Simulation summary

compound & symmetry & case & theory & remark & result \\
\hline
monoclinic HfO$_{2}$ & P2$_{1}$/c & N–Sn complex (NO–SnHf), net charge +1, at the O lattice position having 3 Hf atoms 2.04 to 2.14 Å away & DFT (r2SCAN) & - & Bader effective charge of an individual Hf atom at a distance of 3.7 Å from the defect center 2.65 e; Bader effective charge of an individual O atom at a distance of 4.0 Å from the defect center -1.35 e; Bader effective charge of an individual O atom at a distance of 4.4 Å from the defect center -1.34 e; Bader effective charge of an individual O atom at a distance of 4.9 Å from the defect center -1.31 e \\
F-covered AlN(0001) (3 F per 4 topmost Al) & - & surface F atom (bonded to Al; accepting an H bond from Br; 0.1 Å below the adsorbate-free surface's top heavy atom) beside intact adsorbed HBr, coverage = 1.00/nm2 & r2SCAN+rVV10 & the slab has an unscreened polarization field; at best metastable, as a reacted form is lower; a bond of the surface opens & internuclear distance of the fluorine-aluminum bond 1.71 Å; H···A hydrogen-bond length (accepted from Br) 1.54 Å \\
argon at the coincidence interface joining Cu(111) to bcc Ta(110) & - & most favourable solute site, one atom per 0.78 nm² of interface, 14:10 surface-cell matching, twisted by 10.2°, Ta lattice strained 3.1% and -2.7% & DFT (r2SCAN) & an idealized interface, with no sites tried inside the Ta & solute-to-nearest-Cu distance for the Ar solute 2.56 Å; Bader partial charge of the Ar impurity atom -0.14 e; Voronoi volume of the Ar solute 14.3 Å3 \\
alpha-cristobalite SiO$_{2}$ (101) surface, single silanol coverage 4.9 /nm² & - & reaction O-Co(C5H5)* + H2S → O-Co(SH)* + CpH (co-reactant's ligand exchange; following O-H* + CoCp2 → O-Co(C5H5)* + CpH; the grafted Co is bonded to one O and one OH of the surface), cell cross-section 1.63 nm² parallel to the surface & HSE06-D3(BJ)//r2SCAN+rVV10 & r2SCAN+rVV10 missed its lab check on barriers; a higher saddle may lie on the way; a spin crossing wasn't calculated; its electronic state is in doubt; the reference surface isn't in its lowest form & apparent barrier referenced to separated reactants 0.14 eV \\
Si vacancy near the Si$_{2}$N$_{2}$O/Si(001) interface & - & 4-fold Si-coordinated site in Si, 5.0 Å away from interface 2, E$_{F}$ = E$_{V}$(Si), μ from elemental Si & DFT (r2SCAN) & one site in one model; a nearby site is lower; a lower state of another sort isn't counted; not checked against measurements & formation energy for a defect charge of -1 3.80 eV \\
zircon-type HfO$_{4}$Si & - & substitutional Zn on the Hf site (ZnHf), M$_{tot}$ = 2 μ_B at q = +2, M$_{tot}$ = 1 μ_B at q = +1 & hybrid DFT (HSE06) & the same atoms are lower as another defect; such barriers missed their lab check, and real ones can be far lower & classical hole capture barrier at charge +1 from the configuration coordinate diagram 0.24 eV \\
zinc blende GaN with Be on 25% of the cation sites and Hf on 25% of the cation sites & - & stress-free, one quasi-random Ga24Be12Hf12N48 cell & r2SCAN+rVV10 & - & V/N$_{cation}$ 22.56 Å3 \\
hexagonal WC (tungsten carbide) & P$\bar{6}$m2 & Rh diffusion by exchange with a vacancy, C-substitutional, in a pair with V_C, rich limits at Δμ$_{i}$ = 0 or zero vacancy formation energy, whichever is reached first, without other compounds & RPBE on r2SCAN geometries & the same calculation in r2SCAN missed its lab check; an upper bound; diffusion in real samples may be far faster & activation energy of diffusion with equilibrium vacancies, W-rich 4.46 eV; activation energy of diffusion with equilibrium vacancies, C-rich 4.86 eV \\
cubic BN & F$\bar{4}$3m & substitutional C on the N site (CN), M$_{tot}$ = 1 μ_B at q = 0, M$_{tot}$ = 0 μ_B at q = -1 & DFT (r2SCAN) & from an extrapolated curve; such values missed their lab check & Franck–Condon relaxation energy in charge state 0 after a vertical transition from charge state -1 0.45 eV; S (q = 0, from the q = -1 geometry) 4.1 \\
diffusion of the interstitial C along the coincidence interface of Si-terminated NiSi2(111) with Si-terminated 3C-SiC(111) & - & 9:13 supercell match, relative rotation 13.9°, with the strain (2.9% and 2.9%) applied to SiC & DFT (r2SCAN) & this method missed its lab check; an idealized interface; some host atoms leave their sites in the lowest form & segregation energy relative to the same defect in bulk NiSi$_{2}$ (negative = favourable) -1.87 eV \\
adsorbate-free Si(111) (2×2) surface with adatoms and rest atoms & - & S atom (in SH; bonded to H, and to Si of the surface) of reacted H2S (split into SH (on Si) and H (on Si)), coverage = 0.65/nm2 & PBEsol ΔSCF on r2SCAN+rVV10 geometries & not checked against measurements; the real surface's full reconstruction is left out; other products may be lower & shift in S 2p3/2 core ionisation energy relative to sulfur attached to 2 H in H$_{2}$S gas -2.98 eV \\
interstitial H near the interface of Al2SiO5 on GaN(0001) & - & 3.3 Å into the amorphous Al2SiO5 from interface 2, the N face, (000-1), of GaN against Al2SiO5, bonded to 1 O at charge +1, bonded to 2 Al at charge -1 & HISS & one site in one model; includes a wider rearrangement of the stack; not converged with the cell's size; the same calculation in HSE06 missed its lab check & effective correlation energy U_eff at charge state 0 -4.54 eV \\
GaN (gallium nitride) & - & Li–S complex (LiGa–SN), charge 0, spin 1/2, about Cs symmetry, nucleus: Ga with 4 N at 1.93 to 1.94 Å, 1.94 Å from the atom with the most spin, mean of 2 alike & r2SCAN on HSE06 geometries & - & C$_{Q}$(⁶⁹Ga) 10.3 MHz; spin density integrated over the atom's Voronoi cell -0.007 electrons \\
4H-CSi & - & substitutional Ta on the Si site (TaSi), 4H polytype, charge -1, spin 1, on the quasi-cubic site of Si, about C3v symmetry, nucleus: Si with 4 C at 1.86 to 1.91 Å, 3.31 Å from the atom with the most spin, mean of 3 alike & DD-PBE0 on HSE06 geometries & - & spin density integrated over the atom's Voronoi cell 0.020 electrons \\
acetic acid adsorbed on Ge(111), with one Cl on each top Ge atom & - & associative (non-dissociative) adsorption at 0.80 nm⁻² & ωB97M-V//r2SCAN+rVV10 & not checked against measurements & ΔE$_{ads}$ (negative means binding) -0.25 eV \\
electron-attachment-induced dissociation of gaseous TiCl$_{4}$(py) into TiCl$_{3}$(py) and a free Cl⁻ ion & - & py: pyridine & ωB97M-V//ωB97X-D3(BJ) & not checked against measurements & E$_{th}$ (thermochemical, 0 K) -0.78 eV \\
Zn-Hf co-doped wurtzite AlN with 16.7% Zn and 16.7% Hf on the cation sites & - & (0001) film, +1% biaxial strain, one Al$_{32}$Zn$_{8}$Hf$_{8}$N$_{48}$ SQS, lowest-barrier unconstrained switching path found, 48 f.u. & DFT (r2SCAN) & not checked against measurements & activation barrier for ferroelectric switching 69.0 meV per formula unit \\
amorphous multicomponent oxide with In, Ga and Zn cations in a mole ratio of 1:2:1 & - & O atom (bonded to 2 In and 2 Ga; 3.97 Å from the defect) at an O vacancy with one H 2.3 Å away (charge -1; as H on metal; the missing O was bonded to 1 In, 2 Ga and 1 Zn; the metals nearest to the vacant site are Ga at 1.6 Å, In at 1.7 Å, Ga at 2.5 Å, Zn at 2.6 Å and In at 3.7 Å) & LAK on r2SCAN geometries & such values missed their lab check; a learned potential made the glass; metals trap two of the electrons, and in HSE06 such forms are almost never as stable as charge +1; the sign means little, as η is near 1 & ¹⁷O C_Q -2.54 MHz \\
ZnO (zinc oxide) & - & Ag–Si complex (AgZn–SiZn), charge +2, spin 1/2, about C1 symmetry, nucleus: Si with 4 O at 1.63 to 1.67 Å, part of the defect, 3.59 Å from the atom with the most spin & r2SCAN on HSE06 geometries & the isotropic part lacks core polarization & Fermi-contact hyperfine coupling a for silicon-29 0.18 MHz; axial spin-dipolar term b of the ²⁹Si A-tensor (A∥ = a$_{iso}$ + 2b) -0.18 MHz \\
bare (100) surface of TiC & - & ordered monolayer of the thiol C6H6S (R-SH → RS* + ½ H2, R = phenyl), molecular coverage 3.57 nm⁻², 1 per periodic cell & optB88-vdW on rev-vdW-DF2 geometries & this kind of calculation missed its lab check; such changes were mostly too negative; noisy by about 0.05 eV & work function difference (coated minus uncoated) -1.59 eV \\
an O vacancy with added H near the interface of Si4O5N2 on Si(001) & - & 4.7 Å into the amorphous Si4O5N2 from interface 1 & DFT (r2SCAN) & one site in one model; this method missed its lab check & Si–H interatomic distance, q = 0 1.459 Å; harmonic wavenumber of the Si-H stretching vibration for charge state 0 2370 cm⁻¹; Si-H stretch wavenumber with anharmonic correction, charge 0 2311 cm⁻¹; harmonic Si-D stretch wavenumber at charge state 0 1705 cm⁻¹; anharmonic stretch wavenumber of the Si-D bond, charge 0 1675 cm⁻¹ \\
sapphire (Al$_{2}$O$_{3}$) & - & substitutional Os on the Al site (OsAl), charge +1, spin 1, about C1 symmetry, nucleus: Os with 6 O at 1.94 to 2.02 Å, part of the defect and with the most spin & PBEsol on HSE06 geometries & transition-metal guests' couplings missed their lab check; not fully relaxed; much of the isotropic part may be the PAW potential's error; the PAW potential made test molecules' isotropic parts too large; the orbital term is left out, and may be large; the isotropic part lacks core polarization & isotropic hyperfine interaction constant for the osmium-189 nucleus -212 MHz \\
ZnSe (F-43m) at 6.25% In occupancy of the Zn site (1.4×10²¹ In atoms per cm³) & - & periodically repeated neutral dopants, lattice constants fixed at the undoped r2SCAN values, no SOC & DFT (r2SCAN) & not checked against measurements; its carriers are neither clearly free nor bound & magnetic moment per impurity atom 0.86 μ_B; μ(In) 0.26 μ_B; mag. moment on the atoms bonded to In 0.31 μ_B \\
amorphous In-Ga-Zn oxide (In:Ga:Zn = 2:3:1) & - & O atom (bonded to 2 In and 1 Ga; 2.52 Å from the defect) at an O vacancy holding two H (charge 0; as two H on metals; the missing O was bonded to 1 In, 2 Ga and 1 Zn; nearest metals Ga at 2.0 Å, Ga at 2.2 Å, In at 2.3 Å, Zn at 2.8 Å and Ga at 3.4 Å) & LAK on r2SCAN geometries & such values missed their lab check; a learned potential made the glass & ¹⁷O C_Q 3.08 MHz \\
amorphous Ga-Zn oxide (Ga:Zn = 5:1) & - & O atom (bonded to 2 Ga and 1 Zn; 2.98 Å from the defect) at an O vacancy holding two H (charge 0; as two H on metals; the missing O was bonded to 3 Ga; nearest metals Ga at 1.8 Å, Ga at 2.1 Å, Ga at 2.2 Å, Ga at 3.1 Å and Zn at 3.4 Å) & DFT (r2SCAN) & such values missed their lab check; a learned potential made the glass; the sign means little, as η is near 1 & ¹⁷O C_Q 5.02 MHz; asymmetry parameter of the nuclear quadrupole interaction 0.93 \\
atomic Cl on the N-terminated ε-TaN(10-11) surface & - & chlorine coverage of 1.2 nm⁻², most stable position & BEEF-vdW on rescaled rev-vdW-DF2 geometries & the same calculation in rev-vdW-DF2 missed its lab check on pure metals & ΔE$_{ads}$(Cl) referenced to HCl(g) − ½ H$_{2}$(g), exothermic negative -2.36 eV \\
CaF2(111) & - & ligand transfer F* + AlCl(CH3)2 → CH3* + AlFCl(CH3), which hands CH3 to a top Ca atom (originally bonded to 7 F), 1.52 nm² cell & HSE06-D3(BJ)//r2SCAN+rVV10 & not checked against measurements & ΔE$_{ads}$ before reaction (negative if bound) -1.92 eV; net reaction energy including product desorption, relative to the separated reactants 1.18 eV \\
a regular Si-Si bond with added H near the interface of SiO2 on Si0.75Ge0.25(001) strained to Si & - & 1.5 Å into the Si0.75Ge0.25 from interface 1 & DFT (r2SCAN) & one site in one model; the passivant doesn't stay bonded at the defect; the defect moves or rebonds away from this site; the same calculation in HSE06 missed its lab check & thermodynamic charge transition level ε(0/-1) referenced to the Si$_{0.75}$Ge$_{0.25}$ valence band maximum 0.50 eV \\
Sr/W co-substituted Pca2₁ HfO$_{2}$ (Sr on 3.12% of cation sites, W on 3.12% of cation sites) & - & zero external stress, random alloy modelled by one Hf$_{30}$SrWO$_{64}$ SQS & r2SCAN+rVV10 & - & mean static dielectric constant at fixed strain 22.1; static dielectric tensor component ε$_{11}$ at fixed strain, with 1 along the long axis a 19.7; clamped static relative permittivity along b 24.0; static dielectric constant along the polar c axis at fixed strain 22.7 \\
Ga2O3 & C2/m & cleavage on the (111) plane, β-gallia-type structure, axes b < c < a, β = 104°, cut between atomic planes 1.16 Å apart, with O outermost on both sides & DFT (r2SCAN) & on a k-mesh that may miss the band edges & calculated E$_{g}$ (rigid opening δ = 1.4 Å) 1.28 eV; calculated E$_{g}$ (rigid opening δ = 1.9 Å) 1.05 eV; calculated E$_{g}$ (rigid opening δ = 2.6 Å) 0.96 eV; calculated E$_{g}$ (rigid opening δ = 3.6 Å) 0.98 eV \\
HfZrO4 & Pc & F on O's site next to Ta on Hf's site, polar orthorhombic phase, Hf and Zr in alternate (001) planes, charge -1, spin 1/2, on the O site with 2 Hf and 2 Zr at a mean 2.19 Å, about C1 symmetry, nucleus: Zr with 6 O at 1.99 to 2.29 Å and 1 F at 2.33 Å, 3.88 Å from the atom with the most spin & hybrid DFT (HSE06) & not checked against measurements; this charge is never the stable one & quadrupole interaction constant eQV_zz/h for zirconium-91 26.0 MHz; nuclear quadrupole coupling asymmetry η 0.57 \\
cubic RuTi intermetallic & Pm$\bar{3}$m & Be diffusion by exchange with a vacancy, occupying the Ti lattice site, associated with a missing Ti atom & optB86b-vdW on r2SCAN geometries & not checked against measurements; an upper bound; activation energies built on it missed their lab check & 3D migration barrier 2.68 eV; highest transition-state energy among the impurity hops, referenced to the ground-state impurity–vacancy complex 1.31 eV \\